| formula | case | theory | remark | result |
|---|---|---|---|---|
| amorphous InGaZnO_x (In/Ga/Zn molar ratio 10/1/1) | O atom (bonded to 3 In at 2.03 to 2.10 Å), melt-quench model no. 7, without defects | r2SCAN | such values missed their lab check; a learned potential made the glass; the sign means little, as η is near 1 | ¹⁷O QCC (C_Q) 4.06 MHz; EFG tensor asymmetry 0.91 |
| amorphous indium-zinc oxide (1:3 In:Zn) | O atom (bonded to 1 In and 3 Zn; 3.80 Å from the defect) at an O vacancy holding two H (charge +2; as one H on metal and a hydroxyl; the missing O was bonded to 3 In and 1 Zn; nearest metals Zn at 1.7 Å, In at 2.0 Å, In at 2.6 Å, In at 3.0 Å and In at 3.6 Å) | HSE06 on r²SCAN geometries | such values missed their lab check; a learned potential made the glass | ¹⁷O QCC (C_Q) -2.16 MHz |
| amorphous InGaZnO4 (cooled at 270 K/ps) | O atom (bonded to 1 In and 2 Ga; 3.31 Å from the defect) at an O vacancy with one H 2.7 Å away (charge -1; as H on metal; the missing O was bonded to 1 In, 1 Ga and 1 Zn; the metals nearest to the vacant site are In at 1.3 Å, Ga at 1.6 Å, Zn at 2.7 Å, In at 3.1 Å and Ga at 3.4 Å) | HSE06 on r²SCAN geometries | such values missed their lab check; a learned potential made the glass; metals trap two of the electrons, and in HSE06 such forms are almost never as stable as charge +1 | ¹⁷O QCC (C_Q) 4.80 MHz |
| amorphous InGaZnO_x (In/Ga/Zn molar ratio 3/2/1) | O atom (bonded to 3 In and 1 Ga at 1.87 to 2.32 Å), melt-quench model no. 7, without defects | HSE06 on r²SCAN geometries | such values missed their lab check; a learned potential made the glass | ¹⁷O QCC (C_Q) 4.50 MHz |
| amorphous gallium-zinc oxide (2:1 Ga:Zn) | O atom (bonded to 2 Ga and 1 Zn; 3.14 Å from the defect) at interstitial H (charge -1; as a hydroxyl; nearest metals Ga at 2.4 Å, Ga at 2.6 Å, Ga at 2.9 Å, Zn at 3.0 Å and Ga at 3.1 Å) | HSE06 on r²SCAN geometries | such values missed their lab check; a learned potential made the glass; metals trap two of the electrons | ¹⁷O QCC (C_Q) -2.92 MHz |
| amorphous indium-zinc oxide (1:1 In:Zn) | O atom (bonded to 2 In and 2 Zn; 2.57 Å from the defect) at interstitial H (charge -1; as H on metal; nearest metals In at 1.9 Å, In at 2.0 Å, In at 2.6 Å, In at 3.2 Å and In at 3.5 Å) | LAK on r²SCAN geometries | such values missed their lab check; a learned potential made the glass; usually not the lowest form at this charge | ¹⁷O QCC (C_Q) 2.70 MHz |
| amorphous InGaZnO_x (In/Ga/Zn molar ratio 3/1/1) | O atom (bonded to 2 In and 1 Ga; 3.52 Å from the defect) at interstitial H (charge -1; as a hydroxyl; nearest metals Zn at 2.3 Å, In at 2.4 Å, In at 2.5 Å, In at 3.0 Å and In at 3.2 Å) | HSE06 on r²SCAN geometries | such values missed their lab check; a learned potential made the glass; it may ionize in a larger cell; metals trap two of the electrons, and in HSE06 such forms are almost never as stable as charge +1 | ¹⁷O QCC (C_Q) 4.87 MHz |
| amorphous indium-gallium oxide (2:1 In:Ga) | O atom (bonded to 3 In and 1 Ga; to 3 In without the defect; 3.74 Å from the defect) at an O vacancy holding one H (charge +1; as H on metal; the missing O was bonded to 2 In and 2 Ga; nearest metals In at 1.9 Å, Ga at 2.0 Å, In at 2.1 Å, Ga at 2.9 Å and Ga at 3.6 Å) | r2SCAN | such values missed their lab check; a learned potential made the glass; includes a lasting rearrangement of the glass | ¹⁷O QCC (C_Q) 1.64 MHz; EFG tensor asymmetry 0.77 |
| amorphous gallium-zinc oxide (1:1 Ga:Zn) | O atom (bonded to 3 Ga; 2.60 Å from the defect) at an O vacancy (charge +2; the missing O was bonded to 2 Ga and 1 Zn; nearest metals Zn at 2.1 Å, Ga at 2.1 Å, Ga at 2.5 Å, Ga at 3.1 Å and Ga at 3.7 Å) | HSE06 on r²SCAN geometries | such values missed their lab check; a learned potential made the glass; includes a lasting rearrangement of the glass | ¹⁷O QCC (C_Q) 5.67 MHz |
| amorphous InGaZnO_x (In/Ga/Zn molar ratio 2/1/3) | O atom (bonded to 4 In at 2.14 to 2.30 Å), melt-quench model no. 4, without defects | r2SCAN | such values missed their lab check; a learned potential made the glass | ¹⁷O QCC (C_Q) 2.28 MHz; EFG tensor asymmetry 0.77 |
| amorphous In-Ga oxide (In:Ga = 1:2) | O atom (bonded to 1 In and 2 Ga; to 3 Ga without the defect; 3.82 Å from the defect) at an O vacancy (charge +2; the missing O was bonded to 2 Ga; nearest metals Ga at 1.9 Å, Ga at 2.7 Å, Ga at 2.8 Å, In at 2.8 Å and Ga at 3.1 Å) | LAK on r²SCAN geometries | such values missed their lab check; a learned potential made the glass | ¹⁷O QCC (C_Q) 3.48 MHz |
| amorphous gallium-zinc oxide (5:1 Ga:Zn) | O atom (bonded to 3 Ga; 2.70 Å from the defect) at an O vacancy (charge +2; the missing O was bonded to 3 Ga; nearest metals Ga at 2.6 Å, Ga at 2.7 Å, Ga at 2.8 Å, Ga at 3.0 Å and Ga at 3.4 Å) | LAK on r²SCAN geometries | such values missed their lab check; a learned potential made the glass | ¹⁷O QCC (C_Q) 4.38 MHz |
| amorphous In-Zn oxide (In:Zn = 5:1) | O atom (bonded to 4 In; 3.20 Å from the defect) at interstitial H (charge -1; as H on metal; nearest metals In at 1.8 Å, In at 1.9 Å, Zn at 2.2 Å, Zn at 3.5 Å and In at 3.5 Å) | r2SCAN | such values missed their lab check; a learned potential made the glass; usually not the lowest form at this charge | ¹⁷O QCC (C_Q) 1.41 MHz; EFG tensor asymmetry 0.89 |
| amorphous In-Ga-Zn oxide (In:Ga:Zn = 4:2:3) | O atom (bonded to 3 In; 2.43 Å from the defect) at an O vacancy with one H 2.8 Å away (charge -1; as H on metal; the missing O was bonded to 3 In; the metals nearest to the vacant site are In at 1.9 Å, In at 2.0 Å, In at 2.5 Å, In at 3.1 Å and In at 3.2 Å) | HSE06 on r²SCAN geometries | such values missed their lab check; a learned potential made the glass; metals trap two of the electrons, and in HSE06 such forms are almost never as stable as charge +1 | ¹⁷O QCC (C_Q) 6.27 MHz |
| amorphous form of In2O3 | O atom (bonded to 3 In at 2.03 to 2.18 Å), melt-quench model no. 5, without defects | HSE06 on r²SCAN geometries | such values missed their lab check; a learned potential made the glass | ¹⁷O QCC (C_Q) 4.57 MHz |
| amorphous indium-gallium oxide (1:5 In:Ga) | O atom (bonded to 3 Ga; to 2 Ga without the defect; 3.98 Å from the defect) at interstitial H (charge +1; as a hydroxyl; nearest metals Ga at 2.5 Å, Ga at 2.6 Å, In at 2.8 Å, Ga at 2.8 Å and Ga at 2.8 Å) | LAK on r²SCAN geometries | such values missed their lab check; a learned potential made the glass; includes a lasting rearrangement of the glass | ¹⁷O QCC (C_Q) 4.85 MHz |
| amorphous indium-gallium oxide (3:1 In:Ga) | O atom (bonded to 3 In and 1 Ga at 1.90 to 2.39 Å), melt-quench model no. 8, without defects | r2SCAN | such values missed their lab check; a learned potential made the glass | ¹⁷O QCC (C_Q) 2.44 MHz; EFG tensor asymmetry 0.80 |
| amorphous InGaZnO_x (In/Ga/Zn molar ratio 2/3/1) | O atom (bonded to 1 In and 2 Ga; 3.47 Å from the defect) at an O vacancy (charge +2; the missing O was bonded to 1 In and 2 Ga; nearest metals Ga at 1.9 Å, Ga at 2.3 Å, In at 2.5 Å, In at 3.0 Å and Ga at 3.2 Å) | HSE06 on r²SCAN geometries | such values missed their lab check; a learned potential made the glass | ¹⁷O QCC (C_Q) 4.14 MHz |
| amorphous Ga2O3 | O atom (bonded to 3 Ga; 2.45 Å from the defect) (the lower in coupling of 2 such) at an O vacancy holding two H (charge 0; as two H on metals; the missing O was bonded to 3 Ga; nearest metals Ga at 1.9 Å, Ga at 2.2 Å, Ga at 2.6 Å, Ga at 2.7 Å and Ga at 2.9 Å) | HSE06 on r²SCAN geometries | such values missed their lab check; a learned potential made the glass | ¹⁷O QCC (C_Q) 5.24 MHz |
| amorphous indium-zinc oxide (1:5 In:Zn) | O atom (bonded to 4 Zn; 3.22 Å from the defect) at interstitial H (charge -1; as H on metal; nearest metals Zn at 1.6 Å, Zn at 1.7 Å, Zn at 2.9 Å, Zn at 3.2 Å and Zn at 3.2 Å) | HSE06 on r²SCAN geometries | such values missed their lab check; a learned potential made the glass; usually not the lowest form at this charge; includes a lasting rearrangement of the glass; the sign means little, as η is near 1 | ¹⁷O QCC (C_Q) -1.30 MHz |
| amorphous Ga-Zn oxide (Ga:Zn = 1:5) | O atom (bonded to 4 Zn at 1.86 to 2.08 Å), defect-free, quenched sample 4 | r2SCAN | such values missed their lab check; a learned potential made the glass | ¹⁷O QCC (C_Q) 2.78 MHz; EFG tensor asymmetry 0.89 |
| amorphous In-Ga-Zn oxide (In:Ga:Zn = 1:1:2) | O atom (bonded to 2 In and 1 Ga; 3.39 Å from the defect) at interstitial H (charge +1; as a hydroxyl; nearest metals Zn at 2.3 Å, Zn at 2.4 Å, Ga at 2.8 Å, Zn at 3.1 Å and Ga at 3.2 Å) | HSE06 on r²SCAN geometries | such values missed their lab check; a learned potential made the glass | ¹⁷O QCC (C_Q) 4.64 MHz |
| amorphous InGaZnO_x (In/Ga/Zn molar ratio 1/2/1) | O atom (bonded to 1 In, 1 Ga and 1 Zn; 3.12 Å from the defect) at interstitial H (charge -1; as H on metal; nearest metals Zn at 1.7 Å, Ga at 1.9 Å, Zn at 2.4 Å, Ga at 2.5 Å and In at 3.4 Å) | HSE06 on r²SCAN geometries | such values missed their lab check; a learned potential made the glass; usually not the lowest form at this charge | ¹⁷O QCC (C_Q) -3.88 MHz |
| amorphous InGaZnO_x (In/Ga/Zn molar ratio 2/1/2) | O atom (bonded to 2 In and 2 Zn at 1.87 to 2.17 Å), melt-quench model no. 5, without defects | HSE06 on r²SCAN geometries | such values missed their lab check; a learned potential made the glass | ¹⁷O QCC (C_Q) -2.34 MHz |
| amorphous InGaZnO_x (In/Ga/Zn molar ratio 4/1/1) | O atom (bonded to 2 In and 1 Ga; 3.20 Å from the defect) at interstitial H (charge -1; as H on metal; nearest metals In at 1.8 Å, In at 3.1 Å, In at 3.4 Å, In at 3.5 Å and In at 3.5 Å) | LAK on r²SCAN geometries | such values missed their lab check; a learned potential made the glass; usually not the lowest form at this charge | ¹⁷O QCC (C_Q) 4.70 MHz |
| amorphous InGaZnO_x (In/Ga/Zn molar ratio 1/4/1) | O atom (of a hydroxyl; neighbours Ga at 2.00 Å (which has 5 O), Zn at 2.00 Å (4 O), Zn at 2.12 Å (4 O); H at 0.981 Å; 0.98 Å from the defect) at interstitial H (charge -1; as a hydroxyl; nearest metals Zn at 2.4 Å, Ga at 2.5 Å, Zn at 2.6 Å, Ga at 2.6 Å and In at 3.1 Å) | LAK on r²SCAN geometries | such values missed their lab check; a learned potential made the glass; metals trap two of the electrons, and in HSE06 such forms are almost never as stable as charge +1; includes a lasting rearrangement of the glass | ¹⁷O QCC (C_Q) -4.77 MHz; EFG tensor asymmetry 0.44 |
| amorphous InGaZnO_x (In/Ga/Zn molar ratio 1/3/6) | O atom (bonded to 1 In, 1 Ga and 2 Zn; to 1 Ga and 3 Zn without the defect; 3.67 Å from the defect) at interstitial H (charge +1; as a hydroxyl; nearest metals Zn at 2.4 Å, Zn at 2.4 Å, Zn at 2.5 Å, Ga at 2.6 Å and Zn at 2.6 Å) | LAK on r²SCAN geometries | such values missed their lab check; a learned potential made the glass | ¹⁷O QCC (C_Q) 3.96 MHz |
| amorphous In-Ga-Zn oxide (In:Ga:Zn = 1:1:4) | O atom (bonded to 1 In, 1 Ga and 2 Zn; 3.25 Å from the defect) at an O vacancy holding one H (charge +1; as H on metal; the missing O was bonded to 1 In and 3 Zn; nearest metals Zn at 1.8 Å, Zn at 1.8 Å, Zn at 2.0 Å, In at 2.4 Å and Ga at 3.6 Å) | HSE06 on r²SCAN geometries | such values missed their lab check; a learned potential made the glass | ¹⁷O QCC (C_Q) 2.86 MHz |